Simulation summary

We ran DFT-PBEsol on Zn substituting for Ga in D03 Fe3Ga (Fm-3m) (1 in 8) and found that its substitution energy is 0.8 eV.
When a neutral O interstitial in Ba3HfFe2O9 (P-3m1) (30-atom cell, from the pure elements) is calculated with SCAN+rVV10 (remark: doubtful: it includes the strain energy of another functional's geometry), the formation energy is 0.9 eV.
When the orthorhombic KAgF3(100) surface (Pnma, orthorhombic) (12.3 Å film) is calculated with AM05, the work function is 6.2 eV.
When a neutral Sc vacancy (VSc) in orthorhombic ScCrO3 (Pnma, orthorhombic) (40-atom cell) is calculated with hybrid DFT (HSE06) (remark: not the ground state), the calculated widest gap near the Fermi level is 1.945 eV, the calculated gap between filled and empty levels is 0.513 eV, the net spin moment of the cell is 21 μB and the largest spin moment on one atom is 2.503 μB.
When Ir8Rh2Co (C2/m) is calculated with hybrid DFT (HSE06) (remark: doubtful: it includes the strain energy of another functional's geometry), the formation energy is 0.0 eV per atom.
We ran DFT-PBEsol on a neutral In vacancy (VIn) (site 1 of 5) in monoclinic In5AlNP5 (Cm, monoclinic) (24-atom cell, from the pure elements) (remark: doubtful: it relaxed to a cell whose proportions differ from the given one's by over 8%) and found that its formation energy is 4.2 eV.
We ran LDA+U on monoclinic FeNb2O6 (C2/m, monoclinic) and found that its largest spin moment on one atom is 3.719 μB. Measurements on FeNb2O6 (Pbcn) find an ordered moment of 3.87 μB (for Fe, 4.2 K).
When tetragonal TiRh4Al5 (P4/mmm, tetragonal) is calculated with r²SCAN+SOC, the density of states within about 0.4 eV of the Fermi level is 0.349 states/eV per atom.